Computed values

the reactant complex of the gas-phase protolysis Ta(CH3)3Cl2 + CH3C(O)OH → Ta(CH3C(O)O)(CH3)3Cl + HCl, singlet | PW6B95-D3(BJ)//ωB97X-D3(BJ) (remark: not checked against measurements) | ΔH(298 K) relative to separated reactants: -37.8 kJ/mol
reaction Mo(N(CH3)2)4* → Mo(CH3NCH2)(N(CH3)2)3* + H* on Si-terminated tetragonal MoSi2(112) precovered with 4.8 I per nm², in-plane cell area 1.65 nm² | harmonic transition-state theory on optB88-vdW//rev-vdW-DF2 (remark: the same calculation in rev-vdW-DF2 missed its lab check on clean surfaces' barriers; includes a transfer of charge that depends on the cell, and is probably overstated; the layer rearranges into a higher form than its reference, and a lower one may exist; may be too fast, as any rise to the separated fragments isn't counted) | log₁₀ of the forward rate constant kf (s⁻¹) at 200 °C: 0.2 | log₁₀ of the forward rate constant kf (s⁻¹) at 300 °C: 2.4 | log₁₀ of the forward rate constant kf (s⁻¹) at 400 °C: 3.9
NH₃* → NH₂* + H* step on ruthenium(0001) carrying 1.9 preadsorbed N,N'-dimethylacetamidinate (Me-amd) ligands per nm², 1.59 nm² cell, Me-amd: N,N'-dimethylacetamidinate | RPBE//rev-vdW-DF2 (remark: any barrier to entering the layer is left out) | ETS relative to the gas-phase reactant: 0.94 eV
monoclinic ZrO₂(1̄11) hydroxylated to 4.5 bridged OH groups/nm², C atom (bonded to H, 2 C and Hf; one of 8 alike) of intact adsorbed Hf(MeCp)2Me(OMe), surface concentration Γ = 0.75 nm⁻² | r2SCAN+rVV10 | bond length d(C-H): 1.08 Å | bond distance R(C–C): 1.41 Å | bond length d(C-Hf): 2.55 Å | vertical position with respect to the top non-H surface atom prior to adsorption: 2.2 Å
In-Ga-Zn oxide (amorphous, 2:1:3 metal atomic ratio), Ga atom (bonded to 5 O; 3.62 Å from the defect) at an O vacancy (charge 0; the missing O was bonded to 1 In and 2 Zn; nearest metals Zn at 1.2 Å, In at 1.8 Å, Zn at 2.5 Å, Zn at 3.3 Å and Zn at 3.3 Å) | LAK on r2SCAN geometries (remark: such values missed their lab check; a learned potential made the glass) | ⁷¹Ga C_Q: 13.2 MHz
galena (PbS) (space group Fm-3m), interstitial K | r2SCAN+rVV10 with HSE06 band edges (remark: a lower state may be missing; this method missed its lab check) | most positive stable charge: 1 e | lowest charge state that is stable: 0.00 e
WZ Ga₀.₆₇Sc₀.₃₃N(0001) between Zr-terminated ZrB₂(0001) plates with no voltage across them, film of 8 cation planes, ordered alloy, rarer cation arranged in zigzag chains, ZrB₂ in the AlB₂ structure strained in-plane to the film, one polarization domain | PBEsol on r2SCAN+rVV10 geometries (remark: the same calculation in r2SCAN+rVV10 missed its lab check; an interface reacted; carriers spilled into the film in r2SCAN+rVV10, so barriers and fields reflect a pinned band edge, not the interface; includes any change in the interface's bonding) | change in electron barrier height on polarisation reversal (pointing away from the electrode minus towards it): -1.71 eV
the gas-phase ligand exchange GaH2(CH3) + SiH4 → GaH3 + SiH3CH3 | PW6B95-D3(BJ)//ωB97X-D3(BJ) (remark: not checked against measurements) | 298 K activation enthalpy for the singlet channel measured from the separated-reactant asymptote: 104.8 kJ/mol